DFT results

| crystal | symmetry | case | method | remark | formation energy [eV] |
|---|---|---|---|---|---|
| PtBi2Se | R-3m | neutral Bi vacancy, 28-atom cell, from the pure elements | r2SCAN+SOC | doubtful: it includes the strain energy of another functional's geometry | 1.8 |
| CaSnN2 | I-42d | neutral Ca interstitial, 32-atom cell, from the pure elements | r2SCAN | - | 2.3 |
| ordered AlP0.4Sb0.6 | R3m, #160 | neutral phosphorus monovacancy (VP) (site 2 of 2), 70-atom supercell, elemental reference states | PBEsol | doubtful | 3.1 |
| VNiGa | P63/mmc, #194 | neutral gallium on the nickel site (Ga_Ni), 36-atom supercell, elemental reference states | PBEsol | doubtful | 0.8 |
| Nb2Pd9Sb | P4/mmm, #123 | neutral palladium on the niobium site (PdNb), 24-atom supercell, elemental reference states | HSE06 | doubtful: it includes the strain energy of another functional's geometry | 0.5 |
| La2Co3NiSi4 | P-4m2, #115 | neutral cobalt monovacancy (VCo) (site 1 of 3), 30-atom supercell, elemental reference states | HSE06 | doubtful: it includes the strain energy of another functional's geometry | 1.5 |
| YZr2Ga9 | P4/mmm, #123 | neutral gallium monovacancy (VGa) (site 3 of 4), 24-atom supercell, elemental reference states | r2SCAN | - | 0.6 |
| Fe3CoP4 | Pm, #6 | neutral phosphorus monovacancy (VP) (site 4 of 4), 32-atom supercell, elemental reference states | PET-OMat-S (machine-learned potential) | - | 2.8 |
| TiVAl2 | P4/mmm, #123 | neutral vanadium monovacancy (v_V), 36-atom supercell, elemental reference states | rMS-RPBEl | doubtful: it includes the strain energy of another functional's geometry | 1.8 |
| Cs2PdH2 | I4/mmm, #139 | neutral hydrogen monovacancy (VH), 25-atom supercell, elemental reference states | PBEsol | - | 1.5 |
| LaAg3Sb2 | P-3m1, #164 | neutral antimony on the silver site (SbAg) (6-fold site), 36-atom supercell, elemental reference states | HSE06 | doubtful: it includes the strain energy of another functional's geometry | 1.9 |
| Y3Cu2Al | P4/mmm, #123 | neutral copper on the aluminum site (CuAl), 24-atom supercell, elemental reference states | r2SCAN | - | 0.7 |
| La3CuN3 | P4/mmm, #123 | neutral nitrogen monovacancy (VN) (next to 1 Cu), 28-atom supercell, elemental reference states | LDA | doubtful: it includes the strain energy of another functional's geometry | 3.3 |
| ordered CdS0.25Se0.5Te0.25 | R3m, #160 | neutral cadmium monovacancy (VCd) (site 5 of 8), 48-atom supercell, elemental reference states | r2SCAN | - | 3.8 |
| MoAs | P3m1 | neutral Mo interstitial, 36-atom cell, As-rich | PBEsol | - | 6.8 |
| Ca3Pt2Ga9 | C2/m, #12 | neutral calcium on the platinum site (CaPt), 28-atom supercell, elemental reference states | optPBE-vdW | doubtful: it includes the strain energy of another functional's geometry | 1.8 |
| Ca2MgPt4Al3 | P-4m2 | neutral Pt vacancy (site 3 of 3), 40-atom cell, from the pure elements | r2SCAN | - | 2.9 |
| Sc3Pd12Sn | P4/mmm, #123 | neutral palladium monovacancy (VPd) (site 2 of 5), 32-atom supercell, elemental reference states | PBEsol | - | 1.3 |
| In3Ga2PAs4 | Cm | neutral Ga-on-As antisite (site 2 of 4), 30-atom cell, from the pure elements | r2SCAN+D3(BJ) | doubtful | 2.2 |
| ordered PbS0.75Se0.25 | P-1, #2 | neutral lead monovacancy (VPb) (next to 4 S and 2 Se), 32-atom supercell, elemental reference states | PBEsol | doubtful | 2.0 |
| Al6PAsSb4 | P1, #1 | neutral antimony on the arsenic site (SbAs), 48-atom supercell, elemental reference states | N12 | - | 0.6 |
| Ca3Al4Sn2 | P31m, #157 | neutral calcium on the tin site (CaSn), 54-atom supercell, elemental reference states | r2SCAN+D3(BJ)-ATM | - | 2.7 |
| IrPt4Pd3 | C2/m | neutral Pd-on-Ir antisite, 32-atom cell, from the pure elements | PET-MAD-S 1.6 (machine-learned potential) | - | -0.5 |
| Sc6ZnBi2 | P-62m, #189 | neutral interstitial hydrogen (H_i), 27-atom supercell, elemental reference states | r2SCAN+SOC | - | -1.0 |
| Y3PtPd2In3 | P31m, #157 | neutral interstitial hydrogen (H_i), 27-atom supercell, elemental reference states | HSE06 | doubtful: it includes the strain energy of another functional's geometry | -0.5 |
| Nb5Fe4Si4 | I4/m, #87 | neutral iron on the silicon site (FeSi), 26-atom supercell, elemental reference states | r2SCAN+rVV10 | doubtful: the cells may be in different spin or electronic states, so their differences needn't come from the stated change | 1.4 |
| Ga4PAs3 | P-4m2 | neutral P vacancy, 32-atom cell, from the pure elements | PET-OMat-S (machine-learned potential) | - | 2.9 |
| Fe5Co2Ni | Pm, #6 | neutral iron monovacancy (VFe) (next to 6 Fe and 2 Ni), 32-atom supercell, elemental reference states | PBEsol | - | 1.7 |
| CaCuAs | P31m, #157 | neutral arsenic monovacancy (VAs) (next to 6 Ca and 3 Cu), 27-atom supercell, elemental reference states | SevenNet-0 (machine-learned potential) | - | 2.0 |
| Mg2FeCo3 | R-3m | neutral Co-on-Fe antisite, 24-atom cell, from the pure elements | r2SCAN+rVV10 | - | -0.1 |
| Ti4Ni2P3 | Amm2, #38 | neutral titanium monovacancy (VTi) (site 2 of 3), 36-atom supercell, elemental reference states | r2SCAN+rVV10 | - | 2.2 |
| Ti5C3P2 | R-3m, #166 | neutral titanium monovacancy (VTi) (site 2 of 3), 40-atom supercell, elemental reference states | PBEsol | - | 5.7 |